the reaction MoBr₄(g) + 10/3 SiH₃N(CH₃)₂(g) → MoSi₂(s) + 4/3 SiBr₃N(CH₃)₂(g) + 2 CH₃NCH₂(g) + 6 H₂(g) was studied in rev-vdW-DF2 (remark: this method missed its lab check, putting depositions too far uphill), where its ΔE_elec of reaction equals -1.45 eV, its Δ_rG at 200 °C, p_i = 1 bar for every gas equals -4.43 eV, its Δ_rG at 300 °C, p_i = 1 bar for every gas equals -4.94 eV and its Δ_rG at 400 °C, p_i = 1 bar for every gas equals -5.47 eV.
Within RPBE//rev-vdW-DF2, the reaction Rh(EtCp)(CO)2(g) + 0.4565 (CH3)3CNH2(g) → Rh(s) + 1.196 cyclo[C(CHCH3)CHCHCHCH](g) + 2 HCHO(g) + 0.4565 HCN(g) (remark: this method missed its lab check, putting depositions too far uphill) is found to have a ΔE_elec of reaction of 3.41 eV, a Δ_rG at 200 °C, p_i = 1 bar for every gas of 1.51 eV, a Δ_rG at 300 °C, p_i = 1 bar for every gas of 1.18 eV and a Δ_rG at 400 °C, p_i = 1 bar for every gas of 0.84 eV.
the reaction ZrF4(g) + 4 SiH2I2(g) → ZrSi2(s) + 2 SiF2(g) + 4 H2(g) + 8 I(g) was studied in r²SCAN+rVV10//rev-vdW-DF2 (remark: this method missed its lab check, putting depositions too far uphill), where its ΔE_elec of reaction equals 16.83 eV, its Δ_rG at 200 °C, p_i = 1 bar for every gas equals 12.23 eV, its Δ_rG at 300 °C, p_i = 1 bar for every gas equals 11.30 eV and its Δ_rG at 400 °C, p_i = 1 bar for every gas equals 10.37 eV.
Within rev-vdW-DF2, the reaction 2 Cu(P(CH3)3)(acac)(g) → Cu(s) + Cu(acac)2(g) + 2 P(CH3)3(g) (acac: acetylacetonate) (remark: this method missed its lab check, putting depositions too far uphill) is found to have a ΔE_elec of reaction of 0.54 eV, a Δ_rG at 200 °C, p_i = 1 bar for every gas of -0.07 eV, a Δ_rG at 300 °C, p_i = 1 bar for every gas of -0.18 eV and a Δ_rG at 400 °C, p_i = 1 bar for every gas of -0.28 eV.
the reaction Ir(hfac)(CO)2(g) + 5/2 O2(g) → Ir(s) + 5/2 CF2O(g) + 2 CO2(g) + 5/2 CO(g) + HF(g) (hfac: hexafluoroacetylacetonate) was studied in r²SCAN+rVV10//rev-vdW-DF2 (remark: this method missed its lab check, putting depositions too far uphill), where its ΔE_elec of reaction equals -8.11 eV, its Δ_rG at 200 °C, p_i = 1 bar for every gas equals -11.69 eV, its Δ_rG at 300 °C, p_i = 1 bar for every gas equals -12.38 eV and its Δ_rG at 400 °C, p_i = 1 bar for every gas equals -13.07 eV.
the reaction Pt(acac)2(g) + 6 N2H4(g) → Pt(s) + 6 HCN(g) + 4 CO(g) + 7 H2(g) + 6 NH3(g) (acac: acetylacetonate) was studied in r²SCAN+rVV10//rev-vdW-DF2 (remark: this method missed its lab check, putting depositions too far uphill), where its ΔE_elec of reaction equals 7.75 eV, its Δ_rG at 200 °C, p_i = 1 bar for every gas equals -5.79 eV, its Δ_rG at 300 °C, p_i = 1 bar for every gas equals -8.10 eV and its Δ_rG at 400 °C, p_i = 1 bar for every gas equals -10.43 eV.
the reaction Ni(EtCp)2(g) + 28 O3(g) → Ni(s) + 14 CO2(g) + 9 H2(g) + 28 O2(g) was studied in rev-vdW-DF2 (remark: this method missed its lab check, putting depositions too far uphill), where its ΔE_elec of reaction equals -92.02 eV, its Δ_rG at 200 °C, p_i = 1 bar for every gas equals -107.20 eV, its Δ_rG at 300 °C, p_i = 1 bar for every gas equals -110.14 eV and its Δ_rG at 400 °C, p_i = 1 bar for every gas equals -113.04 eV.
the reaction Cu(hfac)(cod)(g) + 3/2 [AlCl3]2(g) + 7/2 H2(g) → CuAl2(s) + Al(hfac)Cl2(g) + cod(g) + 7 HCl(g) (cod: 1,5-cyclooctadiene, hfac: hexafluoroacetylacetonate) was studied in RPBE//rev-vdW-DF2 (remark: this method missed its lab check, putting depositions too far uphill), where its ΔE_elec of reaction equals 5.68 eV, its Δ_rG at 200 °C, p_i = 1 bar for every gas equals 3.42 eV, its Δ_rG at 300 °C, p_i = 1 bar for every gas equals 2.96 eV and its Δ_rG at 400 °C, p_i = 1 bar for every gas equals 2.51 eV.
TiI₄(g) + 3 SiH₃CH₃(g) → TiSi₂(s) + SiI₄(g) + 3 H₂(g) + 3 CH₄(g) was studied in optB88-vdW//rev-vdW-DF2 (remark: this method missed its lab check, putting depositions too far uphill), where its ΔE_elec of reaction equals -0.41 eV, its Δ_rG at 200 °C, p_i = 1 bar for every gas equals -1.61 eV, its Δ_rG at 300 °C, p_i = 1 bar for every gas equals -1.87 eV and its Δ_rG at 400 °C, p_i = 1 bar for every gas equals -2.13 eV.
the reaction W((CH3)3CN)2(N(CH3)2)2(g) + 4 N2H4(g) → W(s) + 12 HCN(g) + 17 H2(g) was studied in rev-vdW-DF2 (remark: this method missed its lab check, putting depositions too far uphill), where its ΔE_elec of reaction equals 20.84 eV, its Δ_rG at 200 °C, p_i = 1 bar for every gas equals 0.55 eV, its Δ_rG at 300 °C, p_i = 1 bar for every gas equals -2.74 eV and its Δ_rG at 400 °C, p_i = 1 bar for every gas equals -6.07 eV.
Within RPBE//rev-vdW-DF2, the reaction MoCp2Cl2(g) + 10/3 O3(g) → Mo(s) + Cl2(g) + 10 CO(g) + 5 H2(g) (remark: this method missed its lab check, putting depositions too far uphill) is found to have a ΔE_elec of reaction of -12.11 eV, a Δ_rG at 200 °C, p_i = 1 bar for every gas of -21.80 eV, a Δ_rG at 300 °C, p_i = 1 bar for every gas of -23.53 eV and a Δ_rG at 400 °C, p_i = 1 bar for every gas of -25.26 eV.
Within RPBE//rev-vdW-DF2, the reaction Ru(chd)(CO)3(g) + 1/3 O3(g) → Ru(s) + C6H6(g) + 3 CO(g) + H2O(g) (chd: 1,3-cyclohexadiene) (remark: this method missed its lab check, putting depositions too far uphill) is found to have a ΔE_elec of reaction of -0.69 eV, a Δ_rG at 200 °C, p_i = 1 bar for every gas of -3.42 eV, a Δ_rG at 300 °C, p_i = 1 bar for every gas of -3.94 eV and a Δ_rG at 400 °C, p_i = 1 bar for every gas of -4.46 eV.
the reaction Co(iPr-amd)2(g) + 8 O3(g) → Co(s) + 12 CO2(g) + 4 HCN(g) + 15 H2(g) (iPr-amd: N,N'-diisopropylacetamidinate) was studied in optB88-vdW//rev-vdW-DF2 (remark: this method missed its lab check, putting depositions too far uphill), where its ΔE_elec of reaction equals -48.19 eV, its Δ_rG at 200 °C, p_i = 1 bar for every gas equals -65.05 eV, its Δ_rG at 300 °C, p_i = 1 bar for every gas equals -67.95 eV and its Δ_rG at 400 °C, p_i = 1 bar for every gas equals -70.87 eV.
the reaction ZrBr4(g) + 3 Al(CH3)3(g) → ZrAl3(s) + 5/2 C2H6(g) + 4 CH3Br(g) was studied in RPBE//rev-vdW-DF2 (remark: this method missed its lab check, putting depositions too far uphill), where its ΔE_elec of reaction equals 2.72 eV, its Δ_rG at 200 °C, p_i = 1 bar for every gas equals 2.48 eV, its Δ_rG at 300 °C, p_i = 1 bar for every gas equals 2.38 eV and its Δ_rG at 400 °C, p_i = 1 bar for every gas equals 2.29 eV.